Q: What does HSE06 give for Mg2AuGaSe4 in No. 121?
A: The formation energy per atom is -0.92 eV atom⁻¹.

Task: estimate the MACE-MPA-0 (machine-learned potential) result for Sr2AlO3H in I4mm.
Answer: formation energy per atom -2.51 eV atom⁻¹

Task: estimate the PET-MAD-S 1.6 (machine-learned potential) result for Ba2Au3Ga in No. 25.
Answer: formation energy per atom -0.78 eV atom⁻¹

Q: What does mBEEF give for Ta3C2 in No. 127?
A: The formation energy per atom is -0.12 eV atom⁻¹.

Task: estimate the PBEsol result for Bi2AlO4F in C2/m.
Answer: formation energy per atom -1.90 eV atom⁻¹

Task: estimate the TM result for calcium zirconium oxide (CaZrO3) in No. 167.
Answer: formation energy per atom -3.38 eV atom⁻¹
Measurements on CaZrO3 (Pnma) find a formation enthalpy of -1766.9 kJ/mol (298 K).

Task: estimate the PET-OMat-S (machine-learned potential) result for Au8SnSi in No. 111.
Answer: formation energy per atom 0.02 eV atom⁻¹

Q: What does PBEsol give for CoCu4In in No. 216 (remark: not the ground state)?
A: The formation energy per atom is 0.18 eV atom⁻¹.